Simulation summary

r²SCAN gives the (100) surface of Hf2Zn3 (space group Cmcm) a surface energy per unit area of 1.9 J/m^2. r²SCAN predicts that the (101) surface of CePd2Sn2 (space group P21/m) has a surface energy per unit area of 1.1 J/m^2. PBEsol gives the (311) surface of MgCr2O4 (space group Fd-3m) a surface energy per unit area of 1.8 J/m^2. r²SCAN gives the (102) surface of MnFeP2 (space group Pmc21) a surface energy per unit area of 1.4 J/m^2. r²SCAN predicts that the (101) BMoTi surface (space group Cmcm, No. 63) has a surface energy per unit area of 2.9 J/m^2. r²SCAN predicts that the (100) surface of LiBa2ZnFeN3 (space group Cc) (remark: may be polar) has a surface energy per unit area of 0.6 J/m^2. r²SCAN gives the (031) BeCoRe surface (space group Imma, No. 74) a surface energy per unit area of 3.2 J/m^2. r²SCAN+rVV10 gives the (11-2) BaSe4SiSr surface (space group P21/m, No. 11) a surface energy per unit area of 0.5 J/m^2. r²SCAN gives the (105) GaIn4Ti5 surface (space group P4/mmm, No. 123) a surface energy per unit area of 1.1 J/m^2. r²SCAN gives the (150) surface of Ca2Pd4Ge3 (space group Cmce) a surface energy per unit area of 1.0 J/m^2. r²SCAN predicts that the (10-1) Mg5P8 surface (space group C2/m, No. 12) has a surface energy per unit area of 0.7 J/m^2. r²SCAN predicts that the (110) surface of HoMoB4 (space group Pbam) has a surface energy per unit area of 2.8 J/m^2. r²SCAN+rVV10 gives the (104) Cl2LiO4Sb3 surface (space group Amm2, No. 38) a surface energy per unit area of 0.5 J/m^2. r²SCAN gives the (001) surface of BiAl(BO3)2 (space group C2) a surface energy per unit area of 0.9 J/m^2. r²SCAN gives the (20-21) AlBiMg14 surface (space group P-6m2, No. 187) a surface energy per unit area of 0.7 J/m^2. r²SCAN predicts that the (100) Co2ZnZr2 surface (space group P4/mbm, No. 127) has a surface energy per unit area of 1.8 J/m^2. r²SCAN predicts that the (120) NdP5 surface (space group P21/m, No. 11) has a surface energy per unit area of 0.8 J/m^2. r²SCAN predicts that the (11-1) As3Ge2Mg2P surface (space group C2, No. 5) has a surface energy per unit area of 0.7 J/m^2. r²SCAN predicts that the (311) B1 CdSe surface has a surface energy per unit area of 0.4 J/m^2. r²SCAN gives the (20-1) Ba2H2O3 surface (space group C2/m, No. 12) a surface energy per unit area of 0.3 J/m^2. r²SCAN gives the (10-2) S6Sb3Y surface (space group P21/m, No. 11) a surface energy per unit area of 0.1 J/m^2. r²SCAN predicts that the (10-12) surface of LaCrTeO6 (space group P-31c) has a surface energy per unit area of 1.2 J/m^2. r²SCAN predicts that the (100) surface of CdO (space group Fm-3m) has a surface energy per unit area of 0.8 J/m^2. Experiment gives CdO (Fm-3m) a mean surface energy of 0.5 J/m² (rough surface enthalpy from heat of dissolution of powder, heat of solution calorimetry). r²SCAN predicts that the (11-1) CrF4Na2 surface (space group P21/c, No. 14) has a surface energy per unit area of 0.3 J/m^2. r²SCAN predicts that the (210) rock-salt IK surface has a surface energy per unit area of 0.2 J/m^2. Experimentally, IK (Fm-3m) has a surface energy of 0.139 J/m² ((001) face, extrapolated to 0 K, cleavage or contact angle). r²SCAN gives the (210) surface of FeNiSi (space group Pnma) a surface energy per unit area of 1.9 J/m^2. r²SCAN gives the (10-10) MoW7 surface (space group R-3m, No. 166) a surface energy per unit area of 3.6 J/m^2. r²SCAN+rVV10 gives the (11-1) AgHgSbSe2 surface (space group P21/m, No. 11) (remark: perhaps lowered by a distortion) a surface energy per unit area of 0.3 J/m^2. r²SCAN predicts that the (01-12) O3TiV surface (space group R3c, No. 161) (remark: may be polar) has a surface energy per unit area of 1.5 J/m^2. r²SCAN predicts that the (001) Li3Ni4O8Sb surface (space group I4/mmm, No. 139) has a surface energy per unit area of 0.9 J/m^2. r²SCAN+rVV10 predicts that the (111) AgCu2SbTe4 surface (space group I-42m, No. 121) has a surface energy per unit area of 0.4 J/m^2. r²SCAN predicts that the (103) CrCuRhSe4 surface (space group Imma, No. 74) has a surface energy per unit area of 0.8 J/m^2.